DFT results

DFT (LDA) gives YGaPbSi (#123) a DOS near E<sub>F</sub> (about ±0.2 eV) of 0.478 states/eV per atom.